Computed values

When an O atom (bonded to 1 In, 1 Ga and 2 Zn; 2.85 Å from the defect) at an O vacancy holding one H (charge +1; as H on metal; the missing O was bonded to 2 In and 1 Ga; nearest metals In at 2.0 Å, Ga at 2.0 Å, In at 2.1 Å, Ga at 3.2 Å and Zn at 3.6 Å) in amorphous In-Ga-Zn oxide (In:Ga:Zn = 2:1:2) is calculated with HSE06 on r2SCAN geometries (remark: such values missed their lab check; a learned potential made the glass; includes a lasting rearrangement of the glass), the ¹⁷O C_Q is 2.55 MHz.

When an O atom (bonded to 3 Ga at 1.85 to 2.10 Å) (the lower in coupling of 2 such) in amorphous In-Ga oxide (In:Ga = 1:5) (defect-free, quenched sample 6) is calculated with r²SCAN (remark: such values missed their lab check; a learned potential made the glass), the ¹⁷O C_Q is 4.29 MHz and the EFG asymmetry parameter η is 0.85.

When an O atom (bonded to 2 In and 1 Ga at 1.84 to 2.20 Å) in amorphous In-Ga-Zn-O (In:Ga:Zn = 3:2:1) (quenched structure 3, no defects) is calculated with r²SCAN (remark: such values missed their lab check; a learned potential made the glass), the ¹⁷O C_Q is 5.76 MHz and the EFG asymmetry parameter η is 0.67.

We ran HSE06 on r2SCAN geometries on an O atom (neighbours Ga at 1.84 Å (which has 4 O), Ga at 1.88 Å (3 O), In at 2.17 Å (6 O); 2.49 Å from the defect) at an O vacancy (charge 0; the missing O was bonded to 1 In and 2 Ga; nearest metals Ga at 1.5 Å, In at 1.6 Å, Ga at 2.6 Å, Ga at 3.3 Å and In at 3.4 Å) in In-Ga-O in the amorphous phase (In:Ga at. ratio 1:1) (remark: such values missed their lab check; a learned potential made the glass) and found that its ¹⁷O C_Q is 6.27 MHz and its EFG asymmetry parameter η is 0.14.

When an O atom (bonded to 2 In and 2 Zn; 2.78 Å from the defect) at an O vacancy (charge 0; the missing O was bonded to 5 Zn; nearest metals Zn at 1.7 Å, Zn at 1.8 Å, Zn at 2.0 Å, Zn at 2.1 Å and Zn at 2.5 Å) in amorphous In-Zn oxide (In:Zn = 1:2) is calculated with r²SCAN (remark: such values missed their lab check; a learned potential made the glass; it may ionize in a larger cell), the ¹⁷O C_Q is -1.55 MHz and the EFG asymmetry parameter η is 0.77.

We ran r²SCAN on an O atom (bonded to 4 Zn; 3.37 Å from the defect) at an O vacancy with one H 3.9 Å away (charge -1; as H on metal; the missing O was bonded to 4 Zn; the metals nearest to the vacant site are Zn at 1.6 Å, Zn at 1.8 Å, Zn at 1.9 Å, Zn at 2.1 Å and Zn at 2.9 Å) in Ga-Zn-O in the amorphous phase (Ga:Zn at. ratio 1:2) (remark: such values missed their lab check; a learned potential made the glass; it may ionize in a larger cell; metals trap two of the electrons, and in HSE06 such forms are almost never as stable as charge +1) and found that its ¹⁷O C_Q is -2.57 MHz and its EFG asymmetry parameter η is 0.07.

When an O atom (bonded to 1 In, 1 Ga and 1 Zn; 3.10 Å from the defect) at an O vacancy (charge +2; the missing O was bonded to 1 In, 1 Ga and 1 Zn; nearest metals In at 2.1 Å, Zn at 2.3 Å, Ga at 2.6 Å, Ga at 3.7 Å and Ga at 3.9 Å) in amorphous In-Ga-Zn-O (In:Ga:Zn = 1:2:1) is calculated with LAK on r2SCAN geometries (remark: such values missed their lab check; a learned potential made the glass), the ¹⁷O C_Q is 4.59 MHz.

When an O atom (bonded to 3 In; 2.98 Å from the defect) at an O vacancy with one H 3.8 Å away (charge -1; as H on metal; the missing O was bonded to 3 In; the metals nearest to the vacant site are In at 1.8 Å, In at 1.9 Å, In at 2.2 Å, In at 3.5 Å and In at 3.5 Å) in amorphous In2O3 is calculated with r²SCAN (remark: such values missed their lab check; a learned potential made the glass; it may ionize in a larger cell; metals trap two of the electrons, and in HSE06 such forms are almost never as stable as charge +1), the ¹⁷O C_Q is 5.38 MHz and the EFG asymmetry parameter η is 0.22.

We ran HSE06 on r2SCAN geometries on an O atom (bonded to 3 In and 1 Zn at 2.10 to 2.26 Å) in In-Zn-O in the amorphous phase (In:Zn at. ratio 1:3) (quenched structure 5, no defects) (remark: such values missed their lab check; a learned potential made the glass) and found that its ¹⁷O C_Q is -2.14 MHz.

When an O atom (bonded to 2 In and 2 Zn; 2.55 Å from the defect) at interstitial H (charge -1; as H on metal; nearest metals Ga at 1.6 Å, In at 1.9 Å, Zn at 2.7 Å, Zn at 3.0 Å and Ga at 3.2 Å) in amorphous In-Ga-Zn-O (In:Ga:Zn = 2:1:3) is calculated with r²SCAN (remark: such values missed their lab check; a learned potential made the glass; usually not the lowest form at this charge), the ¹⁷O C_Q is 2.42 MHz and the EFG asymmetry parameter η is 0.47.

We ran r²SCAN on an O atom (bonded to 2 In, 1 Ga and 1 Zn; 3.67 Å from the defect) at interstitial H (charge -1; as a hydroxyl; nearest metals Zn at 2.7 Å, In at 2.7 Å, In at 3.1 Å, Zn at 3.2 Å and Ga at 3.3 Å) in amorphous In-Ga-Zn-O (In:Ga:Zn = 1:4:1) (remark: such values missed their lab check; a learned potential made the glass; metals trap two of the electrons, and in HSE06 such forms are almost never as stable as charge +1) and found that its ¹⁷O C_Q is -3.01 MHz and its EFG asymmetry parameter η is 0.14.

We ran HSE06 on r2SCAN geometries on an O atom (bonded to 2 In and 2 Zn; 2.84 Å from the defect) at an O vacancy holding one H (charge +1; as H on metal; the missing O was bonded to 3 In and 1 Zn; nearest metals In at 2.1 Å, Zn at 2.4 Å, In at 2.6 Å, In at 2.7 Å and In at 3.0 Å) in In-Zn-O in the amorphous phase (In:Zn at. ratio 2:1) (remark: such values missed their lab check; a learned potential made the glass; includes a lasting rearrangement of the glass) and found that its ¹⁷O C_Q is -2.06 MHz.

When an O atom (bonded to 4 In; 2.68 Å from the defect) at an O vacancy (charge 0; the missing O was bonded to 4 In; nearest metals In at 2.0 Å, In at 2.1 Å, In at 2.5 Å, In at 2.7 Å and Ga at 3.4 Å) in amorphous In-Ga-Zn oxide (In:Ga:Zn = 4:1:1) is calculated with HSE06 on r2SCAN geometries (remark: such values missed their lab check; a learned potential made the glass), the ¹⁷O C_Q is -3.35 MHz.

We ran r²SCAN on an O atom (bonded to 2 Ga and 1 Zn; 3.08 Å from the defect) at an O vacancy holding one H (charge +1; as H on metal; the missing O was bonded to 2 Ga and 2 Zn; nearest metals Zn at 1.9 Å, Ga at 1.9 Å, Zn at 2.4 Å, Ga at 2.4 Å and Zn at 3.4 Å) in Ga-Zn-O in the amorphous phase (Ga:Zn at. ratio 2:1) (remark: such values missed their lab check; a learned potential made the glass) and found that its ¹⁷O C_Q is 5.16 MHz and its EFG asymmetry parameter η is 0.82.

When an O atom (bonded to 3 In at 2.09 to 2.15 Å) in In-Ga-O in the amorphous phase (In:Ga at. ratio 2:1) (quenched structure 6, no defects) is calculated with HSE06 on r2SCAN geometries (remark: such values missed their lab check; a learned potential made the glass), the ¹⁷O C_Q is 4.66 MHz.

We ran r²SCAN on an O atom (bonded to 1 In and 2 Ga; to 2 In and 2 Ga without the defect; 1.68 Å from the defect) at an O vacancy (charge +2; the missing O was bonded to 1 In and 2 Ga; nearest metals Ga at 2.0 Å, In at 2.6 Å, Zn at 2.8 Å, Ga at 2.8 Å and Ga at 3.2 Å) in amorphous InGaZnO4 of low density (5.24 g/cm³) (remark: such values missed their lab check; a learned potential made the glass; includes a lasting rearrangement of the glass) and found that its ¹⁷O C_Q is 5.48 MHz and its EFG asymmetry parameter η is 0.49.